Simulation summary

Crystal & Symmetry & Theory & Result \\
\hline
AgPtF6 & P-1 & r2SCAN meta-GGA & net magnetization 0.1 μ_B/atom \\
Cs4KCuSb2 & R-3m & r²SCAN+rVV10 & hole eff. mass (ab plane) 1.3 m₀; hole effective mass along [001] 1.3 m₀ \\
HgF & I4/mmm & r²SCAN+rVV10 & incompressibility 56 GPa \\
Zn7Al6 & R-3m & r2SCAN meta-GGA & σ_abs/V for a small spherical nanoparticle in water at λ = 400–700 nm 2.8 μm²/μm³; σ_abs/V for a small spherical nanoparticle in water at λ = 700–1350 nm 0.79 μm²/μm³ \\
ZrNiSi2 & Immm & r2SCAN meta-GGA & orbital-resolved DOS at EF for Zr 4d (eV⁻¹ per Zr atom) 0.58; orbital-resolved DOS at EF for Ni 3d (eV⁻¹ per Ni atom) 0.23; orbital-resolved DOS at EF for Si 3p (eV⁻¹ per Si atom) 0.11 \\
GdZnAsO & P4/nmm & r²SCAN shifted to the HSE06 gap & theoretical absorption onset relative to the band gap 0.62 eV; lowest photon energy with direct absorption coefficient α_dir ≥ 10 μm⁻¹ 2.79 eV; direct contribution to the absorption coefficient at 589 nm 0.47 per μm; ideal solar conversion efficiency of a 0.5 micron thick PV cell without phonon-assisted absorption 14.1 % \\
K3La3HfS8 & R-3m & r²SCAN+rVV10 shifted to the HSE06 gap & ordinary-ray index of refraction at a wavelength of 589 nm 2.37; c-axis refractive index at 589 nm 2.16 \\
RbAgGa2Br8 & P-3 & r²SCAN+rVV10 & hole eff. mass (ab plane) 3.9 m₀; hole effective mass along [001] 4.0 m₀ \\
Sc6CS2 & P21/c & r2SCAN meta-GGA & number of 3d electrons per scandium atom in filled states 1.9; Sc 3d-band center vs. EF (occupied states) -1.83 eV; number of 2p electrons per carbon atom in filled states 3.5; C 2p-band center vs. EF (occupied states) -2.77 eV; number of 3p electrons per sulfur atom in filled states 4.7; S 3p-band center vs. EF (occupied states) -5.50 eV \\
TlBe2CrF8 & R-3 & r²SCAN+U & magnetization 0.22 T \\
Tl2MgNpSe4 & P2/m & r²SCAN+rVV10 & electron effective mass at 6° from the a axis 2.8 m₀; effective electron mass in the b direction 3.2 m₀; electron effective mass at 6° from c* 14 m₀ \\
LaCo2Si & Cmcm & r2SCAN meta-GGA & orbital-resolved DOS at EF for La 5d (eV⁻¹ per La atom) 0.44; orbital-resolved DOS at EF for La 4f (eV⁻¹ per La atom) 0.053; orbital-resolved DOS at EF for Co 3d (eV⁻¹ per Co atom) 0.51; orbital-resolved DOS at EF for Si 3p (eV⁻¹ per Si atom) 0.30 \\
ZrIr2 & I41/amd & r2SCAN meta-GGA & L* value 79; redness (a*) 2; b* value -1; C* (CIELAB color) 2 \\
RhPdZnGa & P4mm & r2SCAN meta-GGA & spectral reflectance R(λ) at 450 nm 43 %; spectral reflectance R(λ) at 550 nm 48 %; spectral reflectance R(λ) at 633 nm 51 %; spectral reflectance R(λ) at 650 nm 52 % \\
CrZn8 & I4/mmm & r2SCAN meta-GGA & resistivity × MFP, worst axis 12.3 ×10⁻¹⁶ Ω m²; degree of transport spin polarisation 12 % \\
VRh5In4 & P4/mmm & r2SCAN meta-GGA & theoretical energy gap 0.0 eV \\
MnCo3 & Fm-3m & r2SCAN meta-GGA & orbital-resolved DOS at EF for Mn 3d (eV⁻¹ per Mn atom) 0.29; orbital-resolved DOS at EF for Co 3d (eV⁻¹ per Co atom) 0.65 \\
CsAgInF6 & Imma & HSE06 hybrid DFT & largest sphere-integrated Ag moment magnitude 0.61 μB \\
ZnScInS3 & Cmcm & r2SCAN meta-GGA & number of 3d electrons per zinc atom in filled states 10; barycentre of the filled part of the Zn 3d band referenced to the valence band edge Ev -7.17 eV; number of 3d electrons per scandium atom in filled states 1.6; number of 5s electrons per indium atom in filled states 1.9; barycentre of the filled part of the In 5s band referenced to the valence band edge Ev -3.03 eV; number of 5p electrons per indium atom in filled states 0.9 \\
Cs2SnI4Br2 & C2/m & r²SCAN+rVV10 & average Cs Bader charge 0.84 e; average Sn Bader charge 1.49 e; average I Bader charge -0.49 e; average Br Bader charge -0.60 e \\
Sc4CoAg & F-43m & r2SCAN meta-GGA & electron count per formula unit in the interstitial region 0.31 \\
La2Ti3O9 & C2/m & r2SCAN meta-GGA & effective electron mass in the b direction 0.50 m₀; me* along a 0.54 m₀ \\
C6H5FN2O4 & Pc & HSE06 hybrid DFT & theoretical energy gap 4.6 eV \\
BiScOsO6 & P-31c & r2SCAN meta-GGA & magnetization 0.20 T; spin polarization at the Fermi level 100 % \\